ZB InAs, Re substituting for In (Re(In)), 1/16 substitution by HSE06 (remark: doubtful) → calculated largest eigenvalue gap in the neighborhood of the Fermi level 0.267 eV; vs experimental value: undoped InAs (sphalerite, F-43m): band gap 0.36 eV (at Γ)
Co2PtNi3 [#166] by PBEsol → magnetic moment 0.95 μB/atom